Simulation summary

formula, symmetry, method, remark, ΔH_mix relative to WV₂ (Fd3̄m) and MnV₂ (Fd3̄m) [meV per atom]
MnW3V8, P-4m2, SCAN, doubtful: it includes the strain energy of another functional's geometry, 24.05